ordered Ga0.5Al0.5As0.5P0.5 (Cm, no. 8) by r²SCAN → ΔE_f -0.59 eV atom⁻¹
Be3MgO4(11-20) slab (P3m1, no. 156), 4.3-Å-thick slab by HSE06@PBE → calculated lowest direct bandgap 5.345 eV